A surface Ir atom (bonded to 9 Ir, and to C and Co of the adsorbate; 0.2 Å above the adsorbate-free surface's top heavy atom) beside reacted Co(CO)3(NO) (split into C2CoNO3 (on Ir) and CO (on Ir)) on bare Ir(111) (coverage 0.98 per nm²) was studied in RPBE ΔSCF on r²SCAN+rVV10 geometries (remark: its lab check passed, but had no case like this; other products may be lower), where its Ir 4f7/2 core-level binding energy (CLBE, Fermi-level reference, aligned to one measured peak) equals 60.71 eV and its Ir 4f7/2 relative binding energy (substrate line set to zero) equals -0.10 eV.